{"formula": "Cl1 F3 Li4", "sg": "Pm-3m, no. 221", "xc": "PBEsol+D3", "remark": "doubtful: it includes the strain energy of another functional's geometry", "energy of mixing ΔE_mix (reference states: LiF and LiCl, both in space group Fm-3m) [meV per atom]": 172.7}